Simulation summary

- electrochemical reduction of [GeCl(OH)4]⁻(aq) to [GeCl(OH)2]⁻(aq) + 2 H2O by 2 e⁻ and 2 H⁺: DLPNO-CCSD(T)/CBS//B3LYP-D4 plus ωB97M-V/SMD solvation with no outer waters (remark: the same calculation in ωB97M-V/SMD missed its lab check; the method's mean absolute error on like measurements is 0.29 V) standard half-cell reduction potential versus SHE -0.06 V
- electrode reaction [Cu(C8H4O4)(H2O)5] + e⁻ = [Cu(C8H4O4)(H2O)2]⁻ + 3 H2O in aqueous solution, ligand, in any protonation state: phthalate: r2SCAN-D4/SMD//B3LYP-D4 with no outer waters and a literature proton hydration energy (remark: the same calculation in ωB97M-V/SMD missed its lab check; the method's mean absolute error on like measurements is 0.26 V) standard half-cell reduction potential versus SHE -0.08 V